{"compound": "TaNbRhCu", "space_group": "Pmmm", "method": "r2SCAN", "abs(CQ) for Nb [MHz]": 6.12, "highest pure quadrupole resonance frequency of niobium [MHz]": 1.02, "Vzz(Rh) [×10²¹ V/m²]": -3.97, "asymmetry parameter η of the Rh EFG tensor": 0.21, "Vzz(Cu) [×10²¹ V/m²]": -1.34, "asymmetry parameter η of the Cu EFG tensor": 0.22}